DFT results

r2SCAN gives intermetallic La4CoPt3 [Pmm2, no. 25] a DOS at the Fermi level of 0.67 per eV per atom.
r2SCAN gives ErNiC2 (erbium nickel carbide) [Amm2, no. 38] a real part of the relative permittivity at 633 nm of 8.5 and an ε2 at 633 nm of 16.
r2SCAN+rVV10 gives CsCrP2Se5S2 [C2, no. 5] a largest spin magnetic moment in an atom-centered sphere of 2.78 μB.
r2SCAN gives LiPaPd2As2 (lithium protactinium palladium arsenide) [P-3m1, no. 164] a protactinium 6d occupation number per atom of 3.1, a protactinium 5f occupation number per atom of 1.7, a band center ε_5f − E_VBM of occupied Pa states of -1.23 eV, a palladium 4d occupation number per atom of 9.4, a band center ε_4d − E_VBM of occupied Pd states of -3.14 eV and an arsenic 4s occupation number per atom of 1.4.